Computed values

- gas-phase reaction LiEt → Li + Et: a collision-limit estimate on PBE0-D3(BJ) (remark: not checked against measurements) upper bound on log10(k∞/s⁻¹) at 200 °C 0.4, upper bound on log10(k∞/s⁻¹) at 300 °C 3.2, upper bound on log10(k∞/s⁻¹) at 400 °C 5.1
- gas-phase reaction Bi(SMe)3 → Bi(SMe)2 + SMe: a collision-limit estimate on PBE0-D3(BJ) (remark: not checked against measurements) upper bound on log10(k∞/s⁻¹) at 200 °C -4.5, upper bound on log10(k∞/s⁻¹) at 300 °C -0.4, upper bound on log10(k∞/s⁻¹) at 400 °C 2.5
- gas-phase reaction SiMe2(OMe)2 → SiMe2(OMe) + OMe: a collision-limit estimate on r²SCAN-D4//PBE0-D3(BJ) (remark: not checked against measurements) upper bound on log10(k∞/s⁻¹) at 200 °C -32.2, upper bound on log10(k∞/s⁻¹) at 300 °C -23.2, upper bound on log10(k∞/s⁻¹) at 400 °C -16.8
- the gas-phase reaction ZrCl3I → ZrCl2I + Cl: a collision-limit estimate on ωB97M(2)//PBE0-D3(BJ) (remark: not checked against measurements) upper bound on log10(k∞/s⁻¹) at 200 °C -34.8, upper bound on log10(k∞/s⁻¹) at 300 °C -25.8, upper bound on log10(k∞/s⁻¹) at 400 °C -19.4
- gas-phase reaction AsMe2(SiH3) → AsMe2 + SiH3: a collision-limit estimate on ωB97M(2)//PBE0-D3(BJ) (remark: not checked against measurements) upper bound on log10(k∞/s⁻¹) at 200 °C -11.5, upper bound on log10(k∞/s⁻¹) at 300 °C -6.4, upper bound on log10(k∞/s⁻¹) at 400 °C -2.8
- the gas-phase reaction ZnMe(iBu) → ZnMe + iBu: a collision-limit estimate on ωB97M(2)//PBE0-D3(BJ) (remark: not checked against measurements) upper bound on log10(k∞/s⁻¹) at 200 °C -14.3, upper bound on log10(k∞/s⁻¹) at 300 °C -8.5, upper bound on log10(k∞/s⁻¹) at 400 °C -4.4
- gas-phase reaction TiCl3(dmp) → TiCl3 + dmp, dmp: 3-dimethylaminopropyl: a collision-limit estimate on r²SCAN-D4//PBE0-D3(BJ) (remark: not checked against measurements) upper bound on log10(k∞/s⁻¹) at 200 °C -8.5, upper bound on log10(k∞/s⁻¹) at 300 °C -3.4, upper bound on log10(k∞/s⁻¹) at 400 °C 0.2
- gas-phase reaction [TiH4]2 → 2 TiH4: a collision-limit estimate on ωB97M(2)//PBE0-D3(BJ) (remark: not checked against measurements) upper bound on log10(k∞/s⁻¹) at 200 °C -5.9, upper bound on log10(k∞/s⁻¹) at 300 °C -2.1, upper bound on log10(k∞/s⁻¹) at 400 °C 0.7
- the gas-phase reaction HfCl3I → HfCl3 + I: a collision-limit estimate on ωB97M(2)//PBE0-D3(BJ) (remark: not checked against measurements) upper bound on log10(k∞/s⁻¹) at 200 °C -22.7, upper bound on log10(k∞/s⁻¹) at 300 °C -15.8, upper bound on log10(k∞/s⁻¹) at 400 °C -11.1
- gas-phase reaction MnCp(C2H4)(CO)2 → MnCp(C2H4)(CO) + CO: a collision-limit estimate on PBE0-D3(BJ) (remark: not checked against measurements) upper bound on log10(k∞/s⁻¹) at 200 °C 3.5, upper bound on log10(k∞/s⁻¹) at 300 °C 6.2, upper bound on log10(k∞/s⁻¹) at 400 °C 8.2
- the gas-phase reaction SnH2(NMe3) → SnH2 + NMe3: a collision-limit estimate on PBE0-D3(BJ) (remark: not checked against measurements) upper bound on log10(k∞/s⁻¹) at 200 °C 6.1, upper bound on log10(k∞/s⁻¹) at 300 °C 8.0, upper bound on log10(k∞/s⁻¹) at 400 °C 9.3
- gas-phase reaction ZrCp(NMe2)3 → ZrCp(NMe2)2 + NMe2: a collision-limit estimate on PBE0-D3(BJ) (remark: not checked against measurements) upper bound on log10(k∞/s⁻¹) at 200 °C -16.5, upper bound on log10(k∞/s⁻¹) at 300 °C -10.2, upper bound on log10(k∞/s⁻¹) at 400 °C -5.7